InGaAl2O6 [Cm] (+3% biaxial strain parallel to (010)) was studied in r²SCAN, where its computed band gap equals 2.99 eV.